Simulation summary

cubic Cu in #225, Rh_Cu + O_i defect complex, periodic simulation cell of 108 sites by PBEsol on rescaled r2SCAN geometries (remark: not checked against measurements) => binding energy (of the most stable configuration found, positive if they attract) -0.008 eV